First-principles data

Tl3Cu5O4 (C2) by GGA-PBEsol => formation energy from the elements -0.44 eV atom⁻¹
Re2Se3Te (P3m1) by rSCAN (remark: doubtful: it includes the strain energy of another functional's geometry) => formation energy from the elements -0.03 eV atom⁻¹
Al2B2N3P (Amm2) by PET-OMAD-S (machine-learned potential) => formation energy from the elements -0.52 eV atom⁻¹
tetragonal Bi1 Ca2 Nb1 O6 (I4/m, tetragonal) by TPSS (remark: doubtful: it includes the strain energy of another functional's geometry) => formation energy from the elements -2.42 eV atom⁻¹
CoFe (R-3m) by MACE-MPA-0 (machine-learned potential) => formation energy from the elements 0.05 eV atom⁻¹
trigonal As1 Bi1 Ca1 Mg2 (P3m1, trigonal) by PW91 (remark: doubtful: it includes the strain energy of another functional's geometry) => formation energy from the elements -0.73 eV atom⁻¹
trigonal C2 Si1 W1 (P3m1, trigonal), P3m1 configuration, 38% heteroatomic pairs by PET-OMat-S (machine-learned potential) => formation energy from the elements 0.25 eV atom⁻¹
monoclinic ordered In0.5Al0.5As0.5Sb0.5 (Pm, monoclinic) by SevenNet-0 (machine-learned potential) => formation energy from the elements -0.24 eV atom⁻¹
Fe3GaC (Pm-3m) by PBE+D2 (remark: doubtful: it includes the strain energy of another functional's geometry) => formation energy from the elements -0.12 eV atom⁻¹
hexagonal ordered LuIn0.5Ga0.5O3 (P-6m2, hexagonal) by SevenNet-0 (machine-learned potential) => formation energy from the elements -2.71 eV atom⁻¹
cubic Ga3 Y1 (Pm-3m, cubic) by GGA-PBE => formation energy from the elements -0.53 eV atom⁻¹
trigonal C6 Hf1 Si3 V2 (P31m, trigonal) by GGA-PBE => formation energy from the elements 0.00 eV atom⁻¹
tetragonal Cl12 Cs4 Sn1 Ti1 (P4/mmm, tetragonal) by GGA-PBE => formation energy from the elements -1.76 eV atom⁻¹
orthorhombic Fe1 Ni1 Pt1 (Imm2, orthorhombic) by GGA-PBEsol => formation energy from the elements -0.15 eV atom⁻¹
YVCo3B (P6/mmm) by GGA-PBE => formation energy from the elements -0.36 eV atom⁻¹
tetragonal Co3 Cu1 (P4/mmm, tetragonal) by MACE-MPA-0 (machine-learned potential) => formation energy from the elements 0.09 eV atom⁻¹
tetragonal H8 N4 Rb1 Sc1 (P4/n, tetragonal) by GGA-PBEsol => formation energy from the elements -0.59 eV atom⁻¹
cubic Ba2 O6 Ru1 Ti1 (Fm-3m, cubic), initial space group: Fm-3m by GGA-PBE => formation energy from the elements -2.44 eV atom⁻¹
trigonal S1 Se1 Ti1 (P3m1, trigonal) by PBE+D3(BJ) => formation energy from the elements -1.28 eV atom⁻¹
zinc-blende Si0.5Sn0.5 by GGA-PBEsol => formation energy from the elements 0.14 eV atom⁻¹
monoclinic C4 Ta3 Ti1 (C2/m, monoclinic) by LAK (remark: doubtful: it includes the strain energy of another functional's geometry) => formation energy from the elements -0.79 eV atom⁻¹
trigonal Ge1 Si6 Sn5 (P3m1, trigonal) by GGA-PBE => formation energy from the elements 0.15 eV atom⁻¹
SnHgSe2 (P-6m2) by r2SCAN+rVV10 => formation energy from the elements -0.11 eV atom⁻¹
tetragonal O6 Sn1 Sr1 Ti2 (P4/mmm, tetragonal) by MACE-MPA-0+D3(BJ) (machine-learned potential) => formation energy from the elements -2.90 eV atom⁻¹